Formula, Space group, Method, Average distance from the N site to its 4 nearest neighbors [angstrom]
In₂GaAlN₄, Cm, DFT-PBEsol, 2.043